Calculations on the (10-10) surface of BaCu2Si (P63/mmc) (7.2 Å film) with r²SCAN+SOC yield a work function of 2.67 eV.
Calculations on the (10-10) hexagonal Bi2GeZr6 surface (P-62m) (19.8 Å thin film) with r²SCAN+SOC yield a work function of 3.72 eV.
With HSE06, we obtain for the (110) tetragonal AgCuIn8Ni2 surface (P422) (13.9 Å thin film) a work function of 4.46 eV.
Calculations on a (101) film of RuCo4Al5 (about 11 Å thick ({510} on the underlying cubic axes), with Ti for the outermost Al) with PBEsol yield a work function of 4.02 eV.
Calculations on the (101) surface of WRh3Al2 (P4/mmm) (11.0 Å film) with PBEsol yield a work function of 4.11 eV.
With r²SCAN+SOC, we obtain for the (10-10) trigonal Ge2LaMgPd2 surface (P-3m1) (15.0 Å thin film) a work function of 4.39 eV.
Calculations on the (11-20) surface of Hf2CBi (P63/mmc) (8.5 Å film) with r²SCAN+SOC yield a work function of 4.07 eV.
Calculations on the (010) orthorhombic AgAl3 surface (Pmmn) (8.0 Å thin film) with PBEsol yield a work function of 4.41 eV.
With HSE06, we obtain for the (110) surface of La5Ag3 (P4/mmm) (13.3 Å film) a work function of 2.81 eV.
With HSEsol, we obtain for a (10-10) film of AgCa2 (approximately 7 Å thick) a work function of 2.80 eV.
With PBEsol, we obtain for the (100) orthorhombic GeMn5 surface (Cmmm) (3.7 Å thin film) (remark: doubtful) a work function of 4.73 eV.
Calculations on the (0001) hexagonal Co2Sn3 surface (P63/mmc) (6.3 Å thin film) with r²SCAN+rVV10 yield a work function of 4.26 eV.
With HSE12s, we obtain for the (100) monoclinic Fe2Ni5 surface (C2/c) (10.9 Å thin film) a work function of 4.01 eV.
With HSE06, we obtain for the (100) tetragonal HfPt7 surface (I4/mmm) (3.9 Å thin film) a work function of 5.24 eV.
With HSE03, we obtain for the (10-10) hexagonal AsGe2Pd6 surface (P-62m) (17.8 Å thin film) a work function of 4.66 eV.
With PBEsol, we obtain for the (100) orthorhombic IrV5 surface (Cmmm) (6.4 Å thin film) a work function of 4.89 eV.
With r2SCAN, we obtain for the (10-10) surface of WCo5 (P-62m) (3.8 Å film) (remark: doubtful) a work function of 4.47 eV.
Calculations on the (110) surface of FeCo4 (I4/m) (13.2 Å film) with HSE06 yield a work function of 3.91 eV.
Calculations on the (100) surface of WTiSiGe3 (C2) (4.2 Å film) with r²SCAN+SOC yield a work function of 4.69 eV.
Calculations on the (100) tetragonal SiTiZr surface (P4/nmm) (9.4 Å thin film) with LDA yield a work function of 3.98 eV.
With PBEsol, we obtain for Sn substituting for V in a sheet of VTe4 (1 in 4) a work function of 5.02 eV.
Calculations on the (11-20) rhombohedral Ca3La2 surface (R-3m) (3.7 Å thin film) with r2SCAN yield a work function of 2.89 eV.
With r²SCAN+SOC, we obtain for the (101) tetragonal AlHf4P surface (P4/mcc) (8.2 Å thin film) a work function of 3.58 eV.
With HSE06, we obtain for the (10-10) hexagonal Co5Fe surface (P-62m) (14.8 Å thin film) (remark: doubtful: the cells may be in different spin or electronic states, so their differences needn't come from the stated change) a work function of 4.40 eV.